Computed values

1. GaAlNP (P3m1, #156): PET-OMat-S (machine-learned potential) atomic volume 15.9 Å³ per atom
2. BiGaSe₃ (P2₁/m, #11): HSE06 lattice constant a 7.828 Å, lattice parameter b 3.922 Å, c 10.23 Å, mass per unit volume 5.452 g/cc, average distance from each atom to its closest neighbor 2.552 Å, cell angle beta (conventional cell) 91.02 deg
3. Hf₃NbAl₂C₂(112̄0) surface (P3m1, #156), film 6.4 angstroms in thickness: PBEsol workfunction 3.33 eV
4. Mg3Cd3Zn2O8 (Amm2), neutral Zn vacancy, 32-atom cell: HSE06 (remark: doubtful: the run may have ended in a false, metastable or unconverged electronic or spin state) calculated maximum gap around the Fermi energy 1.258 eV, calculated energy gap between occupied and unoccupied states 0.000 eV, max. atomic spin moment ms 0.227 μ_B
5. Ga2Al4P3As3 (Pm), neutral Al vacancy (site 2 of 4), 24-atom cell, from the pure elements: MS2 (remark: doubtful: it includes the strain energy of another functional's geometry) formation energy 4.57 eV
6. TlFeBr₄(001) surface (Pnna, #52), film 5.1 angstroms in thickness: PBEsol (remark: not the ground state) E_vac − E_CBM 5.44 eV
7. Pd₄Te (Fdd2, #43): optPBE-vdW calculated band gap 0.00 eV
8. InGa₃Te₃S (P3m1, #156), neutral vacant Ga site (VGa) (site 2 of 3), 32-atom host supercell, chemical potentials taken from the elemental phases: rVV10 (remark: doubtful) formation energy 1.86 eV
9. Sn₅Ge₃O₈ (Pmm2, #25), Sb atom occupying a Sn lattice site (SbSn) (site 4 of 5), 1 out of 10: PET-OMat-S (machine-learned potential) (remark: doubtful: it includes the strain energy of another functional's geometry) substitution energy 1.05 eV
10. CsK₂InF₄ (Cm, #8): r2SCAN mass per unit volume 3.662 g/cc, average distance from each atom to its closest neighbor 2.458 Å, lattice constant a 7.861 Å, lattice parameter b 7.871 Å, c 5.893 Å, cell angle beta (conventional cell) 91.53 deg
11. FeCo2Ni2 (R-3m): PBEsol+DMFT calculated band gap 0.00 eV
12. Ta₂MnSe₄ (P1̄, #2), W atom occupying a Mn lattice site (WMn), 1 out of 4: HSE06 net spin magnetization integrated over the cell 4.775 μ_B, max. atomic spin moment ms 4.352 μ_B
13. SrMnRhGe₂ (I4̄m2, #119): OFR2 (remark: doubtful: it includes the strain energy of another functional's geometry) E_form -0.59 eV/atom
14. ScHfAu₄(010) surface (C2/m, #12), film 5.3 angstroms in thickness: r2SCAN average distance from each atom to its closest neighbor 2.784 Å, film thickness (nucleus to nucleus) 3.496 Å, shortest interatomic contact 2.773 Å
15. RbK₄F₅, (110)-oriented film, approximately 11 Å thick, {321} in cubic notation, with sodium replacing the outermost potassium: PBEsol E_vac − E_CBM 1.32 eV
16. MgCdZnSe₃ (P3m1, #156), Al atom occupying a Zn lattice site (AlZn) (site 2 of 2), 1 out of 6: PBEsol (remark: doubtful) net spin magnetization integrated over the cell 0.425 μ_B, max. atomic spin moment ms 0.026 μ_B
17. Rh₃PtGa₂ (P2/m, #10), neutral Rh-on-Ga antisite defect (RhGa), 24-site supercell: r2SCAN DOS near EF (about ±0.4 eV) 0.809 states/eV per atom
18. ZrPtPdIn (F4̄3m, #216): PET-OMAD-S (machine-learned potential) (remark: without LO-TO splitting) highest optical phonon frequency at Γ 165 cm^-1
19. Ru₂Ir₉Ni (P4/mmm, #123), neutral Ni-on-Ru antisite defect (NiRu), 48-atom host supercell, chemical potentials taken from the elemental phases: MS-PBEl (remark: doubtful: it includes the strain energy of another functional's geometry) formation energy 0.61 eV
20. pyrite-type GeN2 (Pa-3), C substituting for N, 1 in 16: mBEEF calculated maximum gap around the Fermi energy 2.361 eV, calculated energy gap between occupied and unoccupied states 0.000 eV
21. In₃GaAs₂Sb₂ (Amm2, #38): HSE06 atomic volume 30.2 Å³ per atom
22. MgFe₂P₂O₈ (P1, #1), neutral interstitial Mg (Mgᵢ), 26-site supercell: HSE06 (remark: doubtful) calculated maximum gap around the Fermi energy 1.821 eV
23. MoWVSe₆ (Cm, #8): rev-vdW-DF2 E_form -0.64 eV/atom
24. Rb2ReBr6 (Fm-3m), neutral Br vacancy, 36-atom cell: r2SCAN+rVV10 (remark: not the ground state) net spin magnetization integrated over the cell 13 μ_B, max. atomic spin moment ms 2.777 μ_B